Simulation summary

PBEsol predicts that Cs2 Na2 S3 Se1 Zr1 (P1) has a formation energy from the elements of -1.33 eV/atom.

PBEsol predicts that Pd1 Sn3 Y2 (Cm) has a formation energy from the elements of -0.77 eV/atom.